DFT results

According to r2SCAN, NaNdS₂ (R3̄m) has an E_form of -2.08 eV per atom.
At the r2SCAN level, LaTiSbO₆ (P2/m) shows an E_form of -2.85 eV per atom.